| crystal | symmetry | system | functional | remark | result |
|---|---|---|---|---|---|
| Co3GeHf2 | - | (10-10)-oriented film, ≈9-Å-thick layer with the outermost Co substituted by Cu, indices in the ordered crystal's lattice basis | r2SCAN | - | N(E) within ~0.2 eV of EF 0.680 states/eV per atom |
| AuSn | - | (110)-oriented film, roughly 15 angstroms thick | sX-LDA | - | electron work function 4.42 eV |
| Ge2MgO7Zr | C2 | neutral interstitial oxygen (O_i), 33-atom supercell | r2SCAN+rVV10 | - | theoretical E_gap (HOMO-LUMO) 1.597 eV |
| S2Se2SnTi | P3m1 | neutral titanium vacancy (VTi) (site 2 of 2), 48-atom supercell | HISS | doubtful: the cell, or its vacuum, may be too small for this result | theoretical largest eigenvalue gap in the neighborhood of the Fermi level 0.757 eV; theoretical E_gap (HOMO-LUMO) 0.757 eV |
| Al3Au2NiSc2Zr(010) surface | Amm2 | 6.2 Å thick film | r2SCAN | - | electron work function 3.55 eV |
| Sc3C2Sb | P63/mmc | neutral Sc vacancy (6-fold site), 36-atom cell, from the pure elements | MS-B86bl | doubtful: it includes the strain energy of another functional's geometry | E_form 8.28 eV |
| HfMgPdZr | P4mm | - | r2SCAN+SOC | - | N(E) within ~0.4 eV of EF 0.543 states/eV per atom |
| Ir5PtSc6 | Cmmm | neutral scandium antisite on the iridium site (ScIr) (site 3 of 3), 36-atom host supercell, chemical potentials taken from the elemental phases | r2SCAN | - | E_form 2.44 eV |